[HSE06 (partly with r²SCAN force constants) + T-matrix and Boltzmann transport] cubic diamond (carbon), Li_i, uncharged, spin magnetic moment 1 μ_B (remark: the same calculation in r2SCAN missed its lab check; leaves out scattering by the defect's spin or reorientation; from a small supercell, whose images affect the defect strongly): κ_ph (T = 300 K, n_def = 1 × 10¹⁷ cm⁻³) = 2610 W/m-K, lattice component of the thermal conductivity at 300 K with 1 × 10¹⁸ defects per cm³ = 2540 W/m-K, lattice thermal conductivity at 300 K for a defect concentration of 1 × 10¹⁹ cm⁻³ = 2100 W/m-K, κ_latt(300 K) at a defect concentration of 1×10²⁰ cm⁻³ = 1140 W/m-K, κ_ph (T = 300 K, n_def = 1 × 10²¹ cm⁻³) = 518 W/m-K
[LC-ωPBE-D3(BJ)/SMD//B3LYP-D4] HF-induced Si–Si bond scission in the silicon model cluster SiH2(SiH3)–SiH3 in the aqueous phase, associative attack at 1 molar etchant, with 6 more water molecules included explicitly (remark: this method missed its lab check; the change with temperature is unreliable): log10 of the pseudo-first-order Eyring rate constant per bond in s⁻¹ at 80 °C and 1 mol/L etchant = -6.0
[DD-PBE0 on HSE06 geometries] cubic Y2O3 in Ia-3, N on O's site next to a vacancy of O, charge +2, spin 1/2, about C1 symmetry, nucleus: O with 4 Y at 2.24 to 2.34 Å, 2.89 Å from the atom with the most spin: ¹⁷O isotropic hyperfine coupling constant = -6.31 MHz, axial component of the ¹⁷O hyperfine tensor, (A∥ − A_iso)/2 = -5.29 MHz, ¹⁷O quadrupolar coupling constant C_Q = 0.79 MHz, Voronoi atomic spin population ρ = 0.030 electrons
[harmonic transition-state theory on r²SCAN+rVV10//rev-vdW-DF2] bond cleavage in (CH3)2NNH2* to yield CH3N(CH2)NH2* and H* on Ir(111) with an acetylacetonate adlayer of 3.1 ligands nm⁻², 1.61 nm² cell, acac: acetylacetonate (remark: the same calculation in rev-vdW-DF2 missed its lab check on clean surfaces' barriers; the layer has a lower arrangement that the search missed; the layer rearranges into a higher form than its reference, and a lower one may exist; the search may have missed a lower arrangement of the layer; may be too fast, as any rise to the separated fragments isn't counted): log₁₀ of the forward rate constant k_f (s⁻¹) at 200 °C = 3.1, log₁₀ of the forward rate constant k_f (s⁻¹) at 300 °C = 4.3, log₁₀ of the forward rate constant k_f (s⁻¹) at 400 °C = 5.2, log10 γ (reaction probability per gas-phase collision with the surface, no blocking by the layer, 300 °C) = -7.7
[RPBE on r²SCAN+rVV10 geometries] single-atom Pb on a suspended graphene sheet with a 4O-substituted divacancy rim (remark: the same calculation in r2SCAN+rVV10 missed its lab check): E_b at the lowest-energy site, relative to the free atom (positive = bound) = 0.11 eV, energy relative to an adatom on the pristine sheet at its deepest site = -0.14 eV
[TASK] In on Hf's site near the interface of amorphous HfO2 on amorphous InGa3Zn2O8, 0.4 Å into the amorphous HfO2 from interface 1, at a site bonded to 6 O (remark: one site in one model; involves a charge at which the stack's own anions bond to each other; not converged with the cell's size; the same calculation in HSE06 missed its lab check): thermodynamic charge-state transition energy (+1/-1) measured from the valence band top of amorphous InGa3Zn2O8 = 0.76 eV
[RPBE] 4-atom Re nucleus on a Ta(110) substrate, lowest-energy structure found, unreacted with the surface (remark: the same calculation in r2SCAN+rVV10 missed its lab check): E_b = [n E_adatom/slab − E_cluster/slab − (n − 1) E_slab]/n = 0.07 eV, detachment energy of one atom to an isolated adatom = 0.20 eV, E_form per atom (vs. bulk metal) = 0.67 eV, binding energy per atom relative to free atoms (positive = bound) = 6.38 eV, binding energy relative to separate adsorbed clusters of 2 and 2 atoms (positive if bound) = 0.62 eV
[r²SCAN+rVV10] clean β-Ga2O3(010) surface, O atom (bonded to C, and to Ga of the surface; O-C 1.25 Å, O-surface Ga 1.98 Å) of intact adsorbed Mo(CO)6, areal coverage of 0.73 per square nanometer (remark: the surface is metastable, as it has a lower form): height above the topmost non-hydrogen atom of the adsorbate-free surface = 1.2 angstrom